DFT results

rhodium silicide (RhSi) (Pnma), Re solute, Δμ$_{i}$ ≤ 0 and vacancy E$_{f}$ ≥ 0 as the only bounds on the rich limits, no limits from other compounds; RPBE on r2SCAN geometries (remark: the same calculation in r2SCAN missed its lab check); activation energy for Rh-vacancy-mediated diffusion at equilibrium under Rh-rich conditions, referenced to the most stable site 5.27 eV; equilibrium activation energy Q for diffusion via Rh vacancies in the Si-rich limit, measured from its lowest-energy site 3.69 eV
rhodium aluminide (RhAl) (Pm$\bar{3}$m), Mn solute, Δμ$_{i}$ ≤ 0 and vacancy E$_{f}$ ≥ 0 as the only bounds on the rich limits, no limits from other compounds; PBEsol on r2SCAN geometries (remark: the same calculation in r2SCAN missed its lab check; this route is in doubt); activation energy for Rh-vacancy-mediated diffusion at equilibrium under Rh-rich conditions, referenced to the most stable site 7.51 eV; equilibrium activation energy Q for diffusion via Rh vacancies in the Al-rich limit, measured from its lowest-energy site 3.43 eV